When rock-salt yttrium monoselenide is calculated with DFT-PBEsol, the energy of formation is -1.9 eV/atom.
When Rb4Pd3Ni3S8 (C2) (+1% biaxial strain in the (001) plane) is calculated with SevenNet-0 (machine-learned potential), the energy relative to the unstrained cell is 0.429 meV/atom and the mean in-plane stress, positive in tension is 0.284 GPa.
When InBSb2 (R3m) is calculated with PET-OMAD-S (machine-learned potential), the bulk modulus is 56 GPa.
We ran MACE-MPA-0 (machine-learned potential) on MoCu (P-6m2, #187) and found that its volume is 14 Å³/atom.